DFT results

## trigonal ordered Cd0.2Mg0.8S in P3m1, no. 156
PBEsol results
computed smallest direct gap: 2.116 eV